Simulation summary

[r2SCAN+rVV10] in-layer H interstitial defect in free-standing ML 1T-PtS₂ (remark: the same atoms are lower as another defect; not checked against measurements): binding energy of the free neutral atom to the sheet (positive if bound) = -0.56 eV
[r2SCAN+rVV10] an adatom of K on free-standing monolayer PdSe2 (pentagonal) (remark: not checked against measurements): binding energy of the free neutral atom to the sheet (positive if bound) = 2.14 eV